Sc-substituted polar orthorhombic HfO2 with Sc on 6.25% of cation sites and 1.56% of the O sites vacant to compensate it, in-plane cell vectors of the polar phase's (111) plane scaled by +3% biaxial strain, own orientation of lowest energy, one special quasi-random Hf30Sc2O63 cell / PBEsol (remark: not checked against measurements) / shortest edge of the pseudocubic cell 5.078 Å / middle edge of the pseudocubic cell 5.102 Å / longest edge of the pseudocubic cell 5.288 Å
polar orthorhombic (Pca21) HfO2 with Y on 6.25% of the cation sites and Ta on 6.25% of the cation sites, in-plane cell vectors of the polar phase's (001) plane scaled by +2% biaxial strain, own orientation of lowest energy, one special quasi-random Hf28Y2Ta2O64 cell / LDA (remark: not checked against measurements) / shortest edge of the pseudocubic cell 4.923 Å / middle edge of the pseudocubic cell 5.089 Å / longest edge of the pseudocubic cell 5.292 Å
ZrO2:V,N (P21/c monoclinic) with 3.12% cation-site V and 1.56% anion-site N, no applied stress, one SQS realization with cell contents Zr31VO63N / LDA (remark: not checked against measurements) / shortest edge of the pseudocubic cell 5.080 Å / middle edge of the pseudocubic cell 5.170 Å / longest edge of the pseudocubic cell 5.235 Å
antipolar o-Hf0.5Zr0.5O2 (Pbca) with 3.12% Ba cation substitution compensated by 1.56% vacancies on the O sublattice, in-plane cell vectors of the polar phase's (001) plane scaled by -2% biaxial strain, own orientation of lowest energy, one special quasi-random Zr16Hf15BaO63 cell / LDA (remark: not checked against measurements) / shortest edge of the pseudocubic cell 4.899 Å / middle edge of the pseudocubic cell 5.113 Å / longest edge of the pseudocubic cell 5.223 Å
La-substituted polar orthorhombic Hf0.5Zr0.5O2 with La on 12.5% of cation sites and 3.12% of the O sites vacant to compensate it, in-plane cell vectors of the polar phase's (111) plane scaled by 0% biaxial strain, own orientation of lowest energy, one special quasi-random Hf14Zr14La4O62 cell / PBEsol (remark: not checked against measurements) / shortest edge of the pseudocubic cell 5.121 Å / middle edge of the pseudocubic cell 5.161 Å / longest edge of the pseudocubic cell 5.265 Å
Sr-substituted polar orthorhombic Hf0.5Zr0.5O2 with Sr on 3.12% of cation sites and 1.56% of the O sites vacant to compensate it, in-plane cell vectors of the polar phase's (111) plane scaled by +1% biaxial strain, own orientation of lowest energy, one special quasi-random Zr16Hf15SrO63 cell / PBEsol (remark: not checked against measurements) / shortest edge of the pseudocubic cell 5.063 Å / middle edge of the pseudocubic cell 5.095 Å / longest edge of the pseudocubic cell 5.273 Å
polar orthorhombic (Pca21) HfO2 with Al on 6.25% of the cation sites and Ta on 6.25% of the cation sites, in-plane cell vectors of the polar phase's (001) plane scaled by +2% biaxial strain, own orientation of lowest energy, one special quasi-random Hf28Al2Ta2O64 cell / r²SCAN+rVV10 (remark: not checked against measurements) / shortest edge of the pseudocubic cell 4.933 Å / middle edge of the pseudocubic cell 5.079 Å / longest edge of the pseudocubic cell 5.338 Å
antipolar orthorhombic (Pbca) ZrO2 with Se on 6.25% of the anion sites, variable-cell relaxation to zero stress, Zr32O60Se4 supercell / PBEsol (remark: not checked against measurements) / shortest edge of the pseudocubic cell 5.101 Å / middle edge of the pseudocubic cell 5.142 Å / longest edge of the pseudocubic cell 5.343 Å
P21/c monoclinic phase of HfO2 with Sc dopants on 6.25% of cation sites and P co-dopants on 6.25%, no applied stress, one SQS realization with cell contents Hf28Sc2P2O64 / r2SCAN (remark: not checked against measurements) / shortest edge of the pseudocubic cell 5.142 Å / middle edge of the pseudocubic cell 5.151 Å / longest edge of the pseudocubic cell 5.348 Å
polar orthorhombic (Pca21) ZrO2 with Er on 6.25% of the cation sites and compensating vacancies on 1.56% of the O sites, clamped to the polar phase's (001) plane at 0% biaxial strain, in its own lowest orientation, one quasi-random Zr30Er2O63 cell / r2SCAN (remark: not checked against measurements) / shortest edge of the pseudocubic cell 5.086 Å / middle edge of the pseudocubic cell 5.124 Å / longest edge of the pseudocubic cell 5.294 Å
In-substituted polar orthorhombic HfO2 with In on 6.25% of cation sites and 1.56% of the O sites vacant to compensate it, in-plane cell vectors of the polar phase's (001) plane scaled by 0% biaxial strain, own orientation of lowest energy, one special quasi-random Hf30In2O63 cell / LDA (remark: not checked against measurements) / shortest edge of the pseudocubic cell 4.987 Å / middle edge of the pseudocubic cell 5.017 Å / longest edge of the pseudocubic cell 5.184 Å
Ba-substituted polar orthorhombic HfO2 with Ba on 6.25% of cation sites and 3.12% of the O sites vacant to compensate it, in-plane cell vectors of the polar phase's (001) plane scaled by -2% biaxial strain, own orientation of lowest energy, one special quasi-random Hf30Ba2O62 cell / LDA (remark: not checked against measurements) / shortest edge of the pseudocubic cell 4.873 Å / middle edge of the pseudocubic cell 5.121 Å / longest edge of the pseudocubic cell 5.245 Å
P21/c monoclinic phase of HfO2 with Al dopants on 3.12% of cation sites and P co-dopants on 3.12%, no applied stress, one SQS realization with cell contents Hf30AlPO64 / LDA (remark: not checked against measurements) / shortest edge of the pseudocubic cell 5.059 Å / middle edge of the pseudocubic cell 5.079 Å / longest edge of the pseudocubic cell 5.250 Å
tetragonal P42/nmc HfO2 with Sc and Mo substituting 6.25% and 3.12% of the cations, respectively, no applied stress, one SQS realization with cell contents Hf29Sc2MoO64 / PBEsol (remark: not checked against measurements) / shortest edge of the pseudocubic cell 5.044 Å / middle edge of the pseudocubic cell 5.048 Å / longest edge of the pseudocubic cell 5.162 Å
Pbca HfO2 doped with 6.25% La on the cation sublattice, with 1.56% charge-compensating plus 1.56% uncompensated vacancies on the O sublattice, no applied stress, one SQS realization with cell contents Hf30La2O62 / r²SCAN+rVV10 (remark: not checked against measurements) / shortest edge of the pseudocubic cell 5.011 Å / middle edge of the pseudocubic cell 5.086 Å / longest edge of the pseudocubic cell 5.246 Å
vacancy-compensated Al-doped Hf0.25Zr0.75O2 (monoclinic, P21/c) with 6.25% Al on cation sites and 1.56% vacancies on O sites, no applied stress, one SQS realization with cell contents Zr23Hf7Al2O63 / HSE06 (remark: not checked against measurements) / shortest edge of the pseudocubic cell 5.138 Å / middle edge of the pseudocubic cell 5.154 Å / longest edge of the pseudocubic cell 5.316 Å